Calculated properties

At the PBEsol+DMFT level, CoNi₃Ru₆ (space group P4mm, no. 99) (biaxial ε∥ = -3.6%, (001) plane) shows a maximum long-time d-shell magnetic moment in the paramagnetic phase of 0.446 μB, a largest equal-time local magnetic moment of any d shell of 1.572 μB and a quasiparticle mass enhancement of 1.411. According to PBEsol+DMFT, MnWS2Se2 (space group P-3m1) has a maximum long-time d-shell magnetic moment in the paramagnetic phase of 2.872 μB and a largest equal-time local magnetic moment of any d shell of 3.157 μB. According to PBEsol+DMFT, As₂BaMnO₂SrZn₂ (space group I4mm, no. 107) (biaxial ε∥ = -0.5%, (001) plane) has a maximum long-time d-shell magnetic moment in the paramagnetic phase of 4.662 μB and a largest equal-time local magnetic moment of any d shell of 4.695 μB. According to PBEsol+DMFT, InTi (space group P4/mmm, no. 123) has a maximum long-time d-shell magnetic moment in the paramagnetic phase of 0.385 μB, a largest equal-time local magnetic moment of any d shell of 1.709 μB and a quasiparticle mass enhancement of 1.334. At the PBEsol+DMFT level, GaMgNiO₄ (space group Imma, no. 74) (biaxially strained by +1% in the (100) plane, cell otherwise fixed) shows a maximum long-time d-shell magnetic moment in the paramagnetic phase of 0.951 μB, a largest equal-time local magnetic moment of any d shell of 1.375 μB and a quasiparticle mass enhancement of 3.842. According to PBEsol+DMFT, Co₂O₇P₂ (space group C2/m, no. 12) has a maximum long-time d-shell magnetic moment in the paramagnetic phase of 2.914 μB and a largest equal-time local magnetic moment of any d shell of 2.929 μB. According to PBEsol+DMFT, KTlInTiCl6 (space group R3) (+1% biaxial strain in the (11-20) plane) has a maximum long-time d-shell magnetic moment in the paramagnetic phase of 1.007 μB and a largest equal-time local magnetic moment of any d shell of 1.393 μB. At the PBEsol+DMFT level, Cl₆NiZn (space group R3̄, no. 148) (with the lattice vectors of NiCuCl₆) shows a maximum long-time d-shell magnetic moment in the paramagnetic phase of 0.016 μB and a largest equal-time local magnetic moment of any d shell of 1.177 μB. According to PBEsol+DMFT, AgNi₂S₄ (space group P2/m, no. 10) has a maximum long-time d-shell magnetic moment in the paramagnetic phase of 0.089 μB, a largest equal-time local magnetic moment of any d shell of 1.117 μB and a quasiparticle mass enhancement of 1.119. At the PBEsol+DMFT level, CoGaO₆Sr (space group P3̄1c, no. 163) shows a maximum long-time d-shell magnetic moment in the paramagnetic phase of 1.568 μB and a largest equal-time local magnetic moment of any d shell of 2.207 μB. According to PBEsol+DMFT, Co₃Ir₂Si₅ (space group C2/m, no. 12) (uniaxial strain ∥ [100]: -1.6%) has a maximum long-time d-shell magnetic moment in the paramagnetic phase of 0.202 μB, a largest equal-time local magnetic moment of any d shell of 1.358 μB and a quasiparticle mass enhancement of 1.216. At the PBEsol+DMFT level, MgMn₃SeTe₃ (space group Amm2, no. 38) (with the lattice vectors of MgZn₃SeTe₃) shows a maximum long-time d-shell magnetic moment in the paramagnetic phase of 4.803 μB and a largest equal-time local magnetic moment of any d shell of 4.823 μB. According to PBEsol+DMFT, Cr₃Ge₂Ta₃ (space group R32, no. 155) has a maximum long-time d-shell magnetic moment in the paramagnetic phase of 0.263 μB, a largest equal-time local magnetic moment of any d shell of 1.990 μB and a quasiparticle mass enhancement of 1.266. According to PBEsol+DMFT, Au₂Cr (space group Pnma, no. 62) has a maximum long-time d-shell magnetic moment in the paramagnetic phase of 4.371 μB and a largest equal-time local magnetic moment of any d shell of 4.451 μB. According to PBEsol+DMFT, CuMoSe₄ (space group P1̄, no. 2) has a maximum long-time d-shell magnetic moment in the paramagnetic phase of 0.202 μB, a largest equal-time local magnetic moment of any d shell of 1.804 μB and a quasiparticle mass enhancement of 1.099. At the PBEsol+DMFT level, CoNiZr₂ (space group Amm2, no. 38) shows a maximum long-time d-shell magnetic moment in the paramagnetic phase of 0.117 μB, a largest equal-time local magnetic moment of any d shell of 1.433 μB and a quasiparticle mass enhancement of 1.117.